First-principles data

Crystal & Symmetry & Case & Theory & Remark & Result & lab value \\
\hline
(041) Ti$_2$NbSi surface & Cmcm, orthorhombic & - & DFT-r2SCAN & - & work function Φ 3.87 eV & - \\
TcCr$_2$Se$_4$ & C2/m & - & r2SCAN+rVV10 & the magnetic order is undecided & net magnetization 0.72 Bohr magnetons per atom & - \\
Ba2Sr6Ag & Fm-3m & - & r2SCAN+rVV10 & - & enthalpy of formation -0.05 eV per atom & - \\
ScHf$_6$N$_8$ & Fm-3m, cubic & Al at an interstitial site ($\mathrm{Al_{i}}$) & DFT-r2SCAN & - & E$_b$ of one added Al atom 1.63 eV; insertion voltage for a single Al atom 0.54 V; relaxation volume Ω$_{rel}$ of an interstitial aluminum atom 0.3 Å^3; net spin moment change of the simulation cell after inserting one aluminum atom 0.00 μB & - \\
(110) Sc$_4$V$_{23}$PdGe$_{24}$ surface & C2, monoclinic & - & DFT-r2SCAN & - & surface energy σ 1.82 J/m^2 & - \\
(001) Ba$_4$Mg surface & I4/mmm, tetragonal & - & RPBE & - & RPBE E$_{ads}$(NH$_3$, molecular) -0.41 eV & - \\
BaGaN & Cmcm & - & DFT-HSE06 & - & density 5.38 g/cm³; energy above the lowest-energy combination of other phases 70 meV/atom & - \\
(11-1) Zr$_2$TaC$_2$ surface & C2/c, monoclinic & - & DFT-r2SCAN & - & work function Φ 3.51 eV & - \\
Hf$_5$NiAs$_3$ & P6$_3$/mcm, hexagonal & - & DFT-r2SCAN & - & enthalpy of formation -0.81 eV per atom & - \\
eta-Mo$_4$O$_{11}$ & - & - & DFT-r2SCAN & - & enthalpy of formation -2.11 eV per atom & formation enthalpy -2834 kJ/mol (mP60, single crystal, 298.15 K, derived from peritectic phase equilibrium) \\
AgZnInSe$_3$ & Cm, monoclinic & Na at an interstitial site ($\mathrm{Na_{i}}$) & a hydrogen-like model (on r2SCAN+rVV10's band mass) & a hydrogen-like estimate & position of the defect's donor level below E$_{CBM}$ 0.01 eV; ionization energy of the deepest defect level, measured from the nearer band edge 0.01 eV & - \\
Ca$_3$CoRhO$_6$ & C2/c, monoclinic & - & r2SCAN+U & - & theoretical VBM–CBM gap 0.34 eV & - \\
Sc$_6$Sb$_5$Te & C2/m, monoclinic & Be at an interstitial site ($\mathrm{Be_{i}}$) & r2SCAN+rVV10 & - & relaxation volume Ω$_{rel}$ of an interstitial beryllium atom 5.7 Å^3; net spin moment change of the simulation cell after inserting one beryllium atom 0.00 μB & - \\
BaLa$_2$BeO$_5$ & P2$_1$/c, monoclinic & - & DFT-r2SCAN & - & density 6.60 g/cm³; energy above the lowest-energy combination of other phases -36 meV/atom; E$_{coh}$ per atom 6.48 eV per atom & - \\
HfTaAl6 & P4/mmm & - & DFT-r2SCAN & - & density 6.64 g/cm³; energy above the lowest-energy combination of other phases 8 meV/atom; E$_{coh}$ per atom 4.88 eV per atom; DOS(E$_F$) 0.20 per eV per atom & - \\
Zr2GeN & P63/mmc & (21-30) surface & DFT-r2SCAN & - & surface energy σ 1.59 J/m^2 & - \\